Compound & System & Functional & Remark & Result \\
\hline
a-SiO$_{2}$ with a surface OH coverage of 4.1 per nm² & reaction [C2H2N3]* + Mo(CO)6 → [C2H2N3]Mo(CO)5* + CO at a full inhibitor layer of 1,2,4-triazole (bound by triazole + OH* → C2H2N3* + H2O; 3.4 per nm²), lateral cell area: 1.45 nm² & r2SCAN+rVV10 & an unconfirmed saddle; one patch of a glass that a learned potential made; the slab has a lower form & Bader net atomic charge of the reacting N at the saddle point -1.22 e; Bader net atomic charge of the reacting Mo at the saddle point 1.45 e; Bader net atomic charge of the reacting C at the saddle point 1.11 e \\
bare amorphous InGaZnO4 & etch step *Ga + *OH + HCl(g) → *Ga-Cl + H2O(g) (HCl turning OH into H2O, with its Cl going to Ga; once the site has reacted with 1 HCl), 1.16 nm² cell & rev-vdW-DF2//r2SCAN+rVV10 & not checked against measurements; one patch of a glass that a learned potential made; other bonds change too & overall reaction energy at the most favorable site found, separated reactants to separated products -0.62 eV \\